Simulation summary

We ran HISS on ordered Hf<sub>0.5</sub>Zr<sub>0.5</sub>Pd (No. 47) and found that its electronic density of states near the Fermi level (within about 0.2 eV) is 0.577 states/eV per atom, its average Fermi velocity is 5.491 10⁵ m/s, its G<sub>Hill</sub> is 24.05 GPa, its E<sub>VRH</sub> is 68.46 GPa, its Poisson's ratio (Hill) is 0.423 and its longitudinal acoustic velocity (polycrystalline average) is 4.090 km s⁻¹.
When FrYO<sub>2</sub> (No. 194) is calculated with DFT (r2SCAN), the length of lattice vector a is 3.576 Å, the unit-cell parameter c is 13.90 Å, the density is 7.418 g/cm^3 and the mean nearest-neighbor separation is 2.543 Å.
When Cu2SnSTeSe (P21) is calculated with hybrid DFT (HSE06), the average electron effective mass is 0.09 m₀.
We ran DFT (PBEsol) on CsCl-type RhIn (biaxial ε<sub>∥</sub> = -1%, (001) plane) (remark: without LO-TO splitting) and found that its ω<sub>max</sub>(Γ) is 181 cm^-1.
We ran PET-MAD-S 1.6+D3(BJ) (machine-learned potential) on AlSbSiS (P3m1) and found that its G<sub>Hill</sub> is 22.23 GPa, its E<sub>VRH</sub> is 54.64 GPa, its elastic stiffness constant C<sub>11</sub> is 107.9 GPa, its elastic stiffness constant C<sub>12</sub> is 27.30 GPa, its elastic stiffness constant C<sub>13</sub> is 11.23 GPa and its elastic stiffness constant C<sub>33</sub> is 35.57 GPa.
We ran BEEF-vdW on graphite (carbon) (No. 194) (strained +3.6% in shear between [11-20] and [0001]) (remark: doubtful: it relaxed to a cell whose proportions differ from the given one's by over 8%; without LO-TO splitting) and found that its ω<sub>max</sub>(Γ) is 1568 cm^-1. When unstrained C (graphite, P63/mmc) is measured, the highest zone-centre phonon is 1587 cm⁻¹ (single crystal, E1u mode, infrared-active).
We ran PET-OMat-S+D3(BJ) (machine-learned potential) on SnCl<sub>3</sub>Br (No. 31) (remark: without LO-TO splitting) and found that its ω<sub>max</sub>(Γ) is 369 cm^-1.
We ran DFT (r2SCAN) on CaAuO<sub>2</sub> (No. 12) and found that its hole effective mass (harmonic mean over directions) is 0.618 m₀, its G<sub>Hill</sub> is 40.68 GPa, its E<sub>VRH</sub> is 108.1 GPa, its Poisson's ratio (Hill) is 0.329 and its longitudinal acoustic velocity (polycrystalline average) is 4.492 km s⁻¹.